## Na$_2$ZnSnSeS$_3$ (#8)
DFT-HSE06 results
remark: doubtful: it includes the strain energy of another functional's geometry
mixing energy relative to Na$_2$ZnSnS$_4$ and Na$_2$ZnSnSe$_4$ in the I$\bar{4}$2m structure: 2.672 meV per atom